formula  space group  case  functional  remark  substitution energy [eV]
ordered Si₀.₇₅Ge₀.₂₅  Imm2, No. 44  carbon dopant on a germanium site (C(Ge)), on 1 of 8 sublattice sites  revPBE  doubtful: it includes the strain energy of another functional's geometry  1.77
layered hexagonal AlN  P63/mmc  Mg substituting for Al, 1 in 16  PBEsol  -  2.52
SrPbNb₂O₆  Fm3̄m, No. 225  thallium dopant on a lead site (Tl(Pb)), on 1 of 4 sublattice sites  AM05  doubtful: it includes the strain energy of another functional's geometry  -1.08
SnSSe  P3m1  As substituting for S (site 2 of 2), 1 in 8  PBE+D3(BJ)  -  1.67
ordered Sn₀.₂₅Ge₀.₆₂₅Si₀.₁₂₅  P3m1, No. 156  arsenic dopant on a tin site (As(Sn)) (next to 3 Ge and 1 Si), on 1 of 8 sublattice sites  PBE  doubtful: it includes the strain energy of another functional's geometry  0.18
2H-Au  -  substitutional nickel (Ni(Au)), on 1 of 36 sublattice sites  PBEsol  -  0.44
InAl2P2As  Imm2  Sn substituting for In, 1 in 5  PET-MAD-S 1.6 (machine-learned potential)  -  0.75
ordered Ag₂S₀.₅Se₀.₅  Amm2, No. 38  antimony dopant on a sulfur site (Sb(S)), on 1 of 4 sublattice sites  PET-OMat-S (machine-learned potential)  -  1.11
MgSnSSe  R3m  Cu substituting for Mg, 1 in 7  PET-OMAD-S+D3(BJ) (machine-learned potential)  -  2.68
ThRu₂Ge₂  I4/mmm, No. 139  bismuth dopant on a germanium site (Bi(Ge)), on 1 of 10 sublattice sites  r2SCAN+SOC  doubtful: it includes the strain energy of another functional's geometry  2.09
MoP  P3m1, No. 156  bismuth dopant on a phosphorus site (Bi(P)), on 1 of 18 sublattice sites  LDA  doubtful: it includes the strain energy of another functional's geometry  4.70
ScAlAs₂  R3̄m, No. 166  tin dopant on an aluminum site (Sn(Al)), on 1 of 7 sublattice sites  PBE  -  1.00